Simulation summary

Compound & Space group & System & Theory & Remark & Result \\
\hline
amorphous Ga-Zn oxide (Ga:Zn = 2:1) & - & Ga atom (bonded to 4 O; 3.57 Å from the defect) at an O vacancy holding one H (charge +1; as H on metal; the missing O was bonded to 2 Ga and 1 Zn; nearest metals Ga at 1.7 Å, Zn at 1.8 Å, Ga at 3.0 Å, Zn at 3.3 Å and Ga at 3.5 Å) & r²SCAN & such values missed their lab check; a learned potential made the glass & ⁷¹Ga C_Q -6.8 MHz; asymmetry parameter η of the electric field gradient tensor 0.69 \\
dissociation step *RhCl(CO)2 → *RhCl(CO) + *CO on Zn/Rh(111) with 15.9 Zn atoms per nm² already on the surface & - & cell cross-section 1.01 nm^2 & harmonic transition-state theory on optB88-vdW//rev-vdW-DF2 & the same calculation in rev-vdW-DF2 missed its lab check on clean surfaces' barriers; it may split as it lands; may be too fast, as any rise to the separated fragments isn't counted & log10(k1/s⁻¹), forward step, T = 200 °C 2.7; log10(k1/s⁻¹), forward step, T = 300 °C 4.4; log10(k1/s⁻¹), forward step, T = 400 °C 5.6 \\
H-terminated Si(110) (one H per surface Si atom) & - & etch step (*Si)(*SiH)2Si• + F2(g) → (*Si)(*SiH)2SiF + F(g) (the dangling bond taking F from F2), supercell cross-section 1.25 nm² & r2SCAN+rVV10 & its k-points omit Γ, so the gap may be too wide & highest occupied level of the slab relative to the vacuum level before reaction -5.07 eV; lowest unoccupied orbital energy of the initial slab on the absolute vacuum scale -3.87 eV \\
dissociation equilibrium [La(C6H5O2)(H2O)8]²⁺ ⇄ H⁺ + [La(C6H4O2)(H2O)7]⁺ + H2O in aqueous medium & - & ligand, in any protonation state: catecholate & LC-ωPBE-D3(BJ)/SMD//B3LYP-D4 with no outer waters and a literature proton hydration energy & the same calculation in ωB97M-V/SMD missed its lab check; the method's mean absolute error on like measurements is 4.1 log units & −log₁₀ Ka (T = 25 °C) 7.2 \\
interstitial H near the HfO2/GaN(0001) interface & - & in GaN, 2.5 Å from the Ga-face GaN(0001)/HfO2 interface (no. 1), bonded to 1 N for q = +1 and 3 Ga for q = -1 & HSE & one site in one model; this method missed its lab check & isotropic hyperfine coupling constant A_iso of the 1H nucleus with the most spin density, charge state 0 1181.6 MHz \\
amorphous In-Ga oxide (In:Ga = 1:5) & - & O atom (bonded to 3 Ga; 2.76 Å from the defect) at an O vacancy holding one H (charge -1; as H on metal; the missing O was bonded to 3 Ga; nearest metals Ga at 2.0 Å, Ga at 2.2 Å, Ga at 2.2 Å, Ga at 3.4 Å and In at 3.5 Å) & r²SCAN & such values missed their lab check; a learned potential made the glass; it may ionize in a larger cell; metals trap two of the electrons, and in HSE06 such forms are almost never as stable as charge +1 & C_Q (e²qQ/h) of ¹⁷O 4.70 MHz; asymmetry parameter η of the electric field gradient tensor 0.62 \\
cobalt aluminide (CoAl) & #221 & under (110)[001] shear, all other stress components relaxed & GGA-PBEsol & - & true shear stress τ at γ = 21% 21.9 GPa; true shear stress τ at γ = 24.5% 22.7 GPa; true shear stress τ at γ = 28% 22.8 GPa; true shear stress τ at γ = 31.5% 22.3 GPa; true shear stress τ at γ = 35% 21.3 GPa \\
alpha-cristobalite SiO2 (101) surface carrying 4.9 × 10¹⁴ single silanols/cm² & - & band of the Si-O stretch of OH bonded to Si (mixed with the motion of the slab's own bonds; bend of OH bonded to Si; the higher in wavenumber of 2 such; one mode per cell) at the reacting site after the step O-HfI3* + H → O-HfI2* + HI (earlier: HfI4 binds at O-H and loses I as HI), supercell cross-section 1.6 nm² & rev-vdW-DF2 & the product may have lower forms & mean bond distance of the stretching bonds 1.633 Å \\
surface-fluorinated monoclinic ZrO2(-111) (F coverage: 18.0 atoms/nm²) & - & reaction Zr* + 4 F* + 3 HCOOH(g) → Zr vacancy + ZrF(HCOO)3(g) + 3 HF(g) at a top Zr atom (originally bonded to 6 F; already out on the surface, 6.4 Å from its lattice site), rebuilt surface, 1.33 nm² simulation cell & RPBE//r2SCAN+rVV10 & r2SCAN+rVV10 missed its lab check on which materials etch; the surface has many rebuilt forms, and lower ones may exist; the surface is metastable, as it has a lower form & energy change of the overall reaction per etched atom 2.20 eV \\
hydroxylated m-HfO2(-111) with terminal and bridging OH coverages of 2.3 and 2.3 nm⁻² & - & C atom (in C3H7AlO; bonded to 3 H and C; one of 2 alike) of the adsorbed product of the step O-H* + O-AlMe(OiPr)* → (O)2Al(OiPr)* + CH4 (earlier: AlMe2(OiPr) monomer binds at O-H and loses Me as CH4), surface concentration Γ = 0.76 nm⁻² & r2SCAN+rVV10 & the product may have lower forms & internuclear distance of the carbon-hydrogen bond 1.09 Å; bond length d(C-C) 1.51 Å; height along the surface normal, measured from the adsorbate-free slab's topmost heavy atom 1.8 Å \\
the reaction CH3CH(CH3)OH* → CH3CH(CH3)O* + H* on Mo(110) precovered with 1.7 C6H6 per nm² & - & 1.75 nm² cell & harmonic transition-state theory on r2SCAN+rVV10//rev-vdW-DF2 & the same calculation in rev-vdW-DF2 missed its lab check on clean surfaces' barriers; may be too fast, as any rise to the separated fragments isn't counted & log10(k1/s⁻¹), forward step, T = 200 °C 12.8; log10(k1/s⁻¹), forward step, T = 300 °C 12.8; log10(k1/s⁻¹), forward step, T = 400 °C 12.8 \\
In substituting for Hf near the a-HfO2/a-In3GaZn2O8 interface & - & interface 2, depth 5.6 Å into a-HfO2, 6 oxygen neighbors & r²SCAN & one site in one model; a metastable level in HSE06; the same calculation in HSE06 missed its lab check & Et − Ev (0/-1), a-In3GaZn2O8 0.36 eV \\
interstitial hydrogen in amorphous gallium zinc oxide (Ga:Zn = 1:5) & - & N = 150 atoms, sample 4 & DD-PBE0 + transition-state theory with r2SCAN prefactors & a learned potential made the glass; the activation energy is too high, to judge by measurements & log10 of the effective defect diffusivity in cm²/s at 200 °C, Fermi level at the conduction band minimum, including trapping at charge -1 -15.1 \\
Cu(CH3CH(CH3)NC(CH3)NC(CH3)CH3)* ⟶ Cu* + CH3CH(CH3)NC(CH3)NC(CH3)CH3* over the mixed Al/Cu termination of θ-phase CuAl2(101) & - & - & optB88-vdW//rev-vdW-DF2 & the same calculation in rev-vdW-DF2 missed its lab check & activation barrier relative to the adsorbed reactant 0.25 eV \\
dissociation step Al(N(CH3)2)Cl2_ads → Al(N(CH3)2)Cl_ads + Cl_ads at the Al-terminated (100) facet of NiAl & - & - & RPBE//rev-vdW-DF2 & - & activation barrier relative to the adsorbed reactant 0.23 eV; ETS − E(gas-phase reactant) -1.63 eV \\
shorted FeCAP made of (001)-oriented Pca21 Hf0.5Zr0.5O2 and (111)-oriented, nitrogen-terminated TiN electrodes & - & 8 cation planes thick, ordered alloy, rock-salt TiN strained to fit the film, abrupt single-domain model, polarization counted from cubic fluorite, with 1/2 O removed for each outermost cation at its top interface, at the top electrode & TASK on r2SCAN+rVV10 geometries & the same calculation in r2SCAN+rVV10 missed its lab check; an electrode reconstructed; includes any change in the interface's bonding & change in the interfacial barrier EC − EF on ferroelectric switching (P away from minus toward the electrode) -0.24 eV \\
amorphous oxide with a metal composition of In:Ga:Zn = 10:1:1 & - & O atom (bonded to 3 In and 1 Zn at 1.90 to 2.37 Å), quenched, defect-free, sample ID 6 & r2SCAN with semicore states & such values missed their lab check; a learned potential made the glass & C_Q (e²qQ/h) of ¹⁷O -2.10 MHz \\
rutile GeO2 & P42/mnm & Fe on Ge's site, net spin 2 μB at charge 0 and 3 μB at charge -1, in a metastable form at charge -1 & HSE & a lower electronic state was found; such values missed their lab check & relaxation energy in charge state 0, from the equilibrium geometry of charge state -1 1.05 eV; Huang–Rhys factor in charge state 0, starting from the geometry of charge state -1 15; effective harmonic phonon energy of the q = 0 potential energy curve in the 0/-1 configuration coordinate diagram 64 meV; relaxation energy in charge state -1, from the equilibrium geometry of charge state 0 1.14 eV; Huang–Rhys factor in charge state -1, starting from the geometry of charge state 0 16; effective harmonic phonon energy of the q = -1 potential energy curve in the 0/-1 configuration coordinate diagram 66 meV \\
rock salt ZnO with Li on 8.33% of the cation sites and Y on 8.33% of the cation sites & - & stress-free, one quasi-random Zn40Li4Y4O48 cell & HSE06 on r2SCAN+rVV10 geometries & the same calculation in r2SCAN+rVV10 missed its lab check & ΔE relative to wurtzite 156.2 meV per formula unit \\
Si–O bond rupture in Si(OH)3-OH on reaction with H3PO4 in aqueous medium & - & 2 additional explicit H₂O, etchant at 1 mol L⁻¹, associative reaction path & r2SCAN-D4/SMD//B3LYP-D4 & this method missed its lab check & effective activation Gibbs energy at 25 °C (maximum rise above the lowest preceding minimum, reactants included) 44.7 kJ mol⁻¹; log10 k (Eyring, per bond, k in s⁻¹, 25 °C, 1 M etchant) 5.0 \\
Ag & Fm-3m & Pd on Ag's site at the 1/2⟨110⟩ edge dislocation, Burgers vector 1/2⟨110⟩, line along ⟨112⟩, glide plane (111), one defect per 9.9 Å of line & RPBE on PBEsol geometries & the same calculation in r2SCAN missed its lab check & dislocation binding energy Eb (Eb > 0 means attraction) 0.03 eV \\
Ge(SiH3)3–SiH3 + H2O (aqueous Ge–Si cleavage assisted by H3PO4, SiGe cluster model) & - & direct mechanism with no adduct intermediate, 3 additional explicit waters, etchant concentration 1 mol/L & ωB97M-V/SMD//B3LYP-D4 & this method missed its lab check; ωB97M-V's barriers for Ge and SiGe are far above those from measured etch rates & gas-phase electronic contribution to the activation free energy at 25 °C 134.5 kJ mol⁻¹; continuum solvation contribution to the Gibbs energy of activation at 25 °C 19.6 kJ mol⁻¹; ZPE correction to the activation free energy at 25 °C -8.2 kJ mol⁻¹; thermal enthalpy contribution to the Gibbs free energy of activation at 25 °C 3.2 kJ mol⁻¹; contribution of the entropy of activation to ΔG‡ at 25 °C (−TΔS‡) 50.1 kJ mol⁻¹ \\
wurtzite aluminum nitride & #186 & Be_Al–Va_N complex, charge -1, spin 1/2, about Cs symmetry, nucleus: Al with 3 N at 1.92 to 1.96 Å, 2.98 Å from the atom with the most spin, mean of 2 alike & DD-PBE0 on HSE06 geometries & the sign means little, as η is near 1 & quadrupole coupling constant CQ(²⁷Al) 5.10 MHz \\
Ga substituting for Si near the SiO2/Al0.25Ga0.75N interfaces on both polar faces & - & 1.8 Å inside a-SiO2, from interface 1, the metal face (0001) of Al0.25Ga0.75N against SiO2, at a 4-fold O-coordinated site & HISS & one site in one model; the same calculation in HSE06 missed its lab check & Fermi level position above the Al0.25Ga0.75N VBM where the stable charge state changes between 0 and -1 1.33 eV \\
polar orthorhombic (Pca21) HfO2 with Gd on 6.25% of the cation sites and compensating vacancies on 1.56% of the O sites & - & (111) film at +1% biaxial strain, one quasi-random Hf30Gd2O63 cell, uniform polarization reversal with oxygen crossing the cation planes, through Pbcm & LDA & the same calculation in r2SCAN+rVV10 missed its lab check; real films switch at far lower fields & intrinsic coercive field for forward switching, from the steepest slope of the energy path 20.4 MV/cm; intrinsic coercive field for backward switching, from the steepest slope of the energy path 19.6 MV/cm \\
(0001) surface of β-Si3N4 terminated by OH (6.0 nm⁻²) and NH (6.0 nm⁻²) & - & etch step (*N)2Si(OH)2 + H2O(g) → (*N)Si(OH)3 + *NH (H2O breaking the Si-N back bond; once the site has reacted with 1 H2O; the site also has a dative bond to *NH2), supercell cross-section 1.50 nm² & HSE06-D3(BJ)//r2SCAN+rVV10 with a CCSD(T) cluster correction & r2SCAN+rVV10 missed its lab check on barriers; a higher saddle may lie on the way; includes the relief of any strain from the step before; the surface is metastable, as it has a lower form & forward barrier from the adsorbed state 1.33 eV; ΔE‡ measured from the separated reactants 0.64 eV \\
cyclo[C(C(CH2)(CH3))CHCHC(CH3)(O)CHCH]* → cyclo[C(C(CH)(CH3))CHCHC(CH3)(O)CHCH]* + H* on Ru(10-11) & - & - & harmonic transition-state theory on rev-vdW-DF2 & this method missed its lab check on barriers & log₁₀(k_−1/s⁻¹), reverse step, per site with θ = 1 for each reacting adsorbate, T = 300 °C 5.5 \\
amorphous Ga-Zn-O with Ga:Zn = 5:1 & - & Ga atom (neighbours O at 1.81, 1.82 and 1.87 Å; nearest metal Ga at 2.80 Å; 1.83 Å from the defect) with the most spin in its sphere at an O vacancy with one H 2.5 Å away (charge 0; as H on metal; the missing O was bonded to 2 Ga and 1 Zn; the metals nearest to the vacant site are Ga at 1.7 Å, Ga at 1.8 Å, Zn at 2.4 Å, Ga at 2.9 Å and Ga at 3.1 Å) & HSE06 on r2SCAN geometries & a learned potential made the glass; this form is never the stable one in HSE06 & site-projected s spin magnetisation (PAW sphere) 0.062 electrons; α minus β p-electron population in the atom's PAW sphere 0.107 electrons; local d spin magnetization in the PAW sphere 0.015 electrons \\
SiO2/relaxed Si0.75Ge0.25(001) & - & Ge dangling bond (backed by two Si and one Ge) (charge -1; 1.0 Å into the Si0.75Ge0.25 from the interface; nearest its centre are Ge at 0.0 Å, Si at 2.4 Å and Si at 2.5 Å) in a stack & PBEsol on HSE06 geometries & atoms' shifts narrowly missed their lab check; one small model of the interface; the alloy is an ordered stand-in & Ge 2p ΔBE due to the defect (initial state, single atom, r = 0.0 Å from the defect centre) -1.00 eV; Si 2p ΔBE due to the defect (initial state, single atom, r = 2.4 Å from the defect centre) -0.52 eV; Si 2p ΔBE due to the defect (initial state, single atom, r = 2.5 Å from the defect centre) -0.49 eV; Ge 2p ΔBE due to the defect (initial state, single atom, r = 2.5 Å from the defect centre) -0.54 eV; O 1s ΔBE due to the defect (initial state, single atom, r = 3.0 Å from the defect centre) -0.47 eV; O 1s ΔBE due to the defect (initial state, single atom, r = 3.1 Å from the defect centre) -0.36 eV \\
gas-phase ion-pair formation e⁻ + YEt2(OH) → YEt(OH)⁺ (rearranged) + C2H5⁻ + e⁻ & - & - & B2GP-PLYP-D3(BJ)//ωB97X-D3(BJ) & not checked against measurements & 0 K thermochemical limit for the reaction 8.34 eV \\
amorphous oxide with a metal composition of In:Ga:Zn = 1:1:4 & - & O atom (bonded to 1 Ga and 2 Zn; 2.96 Å from the defect) at an O vacancy (charge +2; the missing O was bonded to 4 Zn; nearest metals Zn at 1.9 Å, Zn at 2.0 Å, Zn at 2.2 Å, Zn at 2.5 Å and Zn at 3.4 Å) & r²SCAN & such values missed their lab check; a learned potential made the glass; includes a lasting rearrangement of the glass & C_Q (e²qQ/h) of ¹⁷O 4.75 MHz; asymmetry parameter η of the electric field gradient tensor 0.47 \\
gallium antimonide (GaSb) & #216 & under [221] uniaxial tensile stress & GGA-PBEsol & - & tensile Cauchy stress σ at a strain of 1% 0.87 GPa; tensile Cauchy stress σ at a strain of 2.5% 2.12 GPa; tensile Cauchy stress σ at a strain of 5% 3.97 GPa; tensile Cauchy stress σ at a strain of 7.5% 5.57 GPa; tensile Cauchy stress σ at a strain of 10% 6.91 GPa; tensile Cauchy stress σ at a strain of 12.5% 7.90 GPa \\